- BiTiO3 (space group R3m, #160): MACE-MPA-0 (machine-learned potential) volume 13.1 Å³/atom
- TiSiO4 (space group Cmmm): TASK hole mass (harmonic mean over directions) 1.870 m_e